AuHf5 (Cmmm, orthorhombic) / PET-MAD-S 1.6 (machine-learned potential) (remark: doubtful: it relaxed to a cell whose proportions differ from the given one's by over 8%) / bulk elastic modulus: 115 GPa
Li2RbF3 (I4/mmm, tetragonal) / HSE06 / bulk elastic modulus: 48 GPa
PbGaNaO4 (I-4, tetragonal) / PBEsol / bulk elastic modulus: 36 GPa
Sn2ZrCaO7 (C2, monoclinic) / rigid-ion Morse (force field) / bulk elastic modulus: 112 GPa
ZrYO2 (P4/mmm, tetragonal) / PBEsol / bulk elastic modulus: 188 GPa
Sr3SeO6 (R-3) / PBEsol / bulk elastic modulus: 112 GPa
HfSc2MgO6 (R-3, rhombohedral) / PBEsol / bulk elastic modulus: 125 GPa
Al3Ga2CuMg3 (P-62m, hexagonal) / SevenNet-0 (machine-learned potential) / bulk elastic modulus: 63 GPa
Au4V3Nb (I4/mmm, tetragonal) / PET-OMat-S (machine-learned potential) / bulk elastic modulus: 146 GPa
Hf2MnAu (P4/mmm) / PBEsol / bulk elastic modulus: 166 GPa
TaZrHf2N4 (Pmm2, orthorhombic) / PBEsol / bulk elastic modulus: 294 GPa
Ag5Pt (P-62m, hexagonal) / PET-OMat-S (machine-learned potential) / bulk elastic modulus: 107 GPa